- F interstitial in amorphous In-Ga-Zn-O (In:Ga:Zn = 3:2:1), at a site where it rests at charge -1 as a fluoride ion, with F bonded to In at 2.05 Å, Zn at 2.12 Å, Fermi level at the conduction band minimum, against ½F2: r2SCAN meta-GGA (remark: a learned potential made the glass; not checked against measurements; one site in one model) formation energy (charge -1) -2.67 eV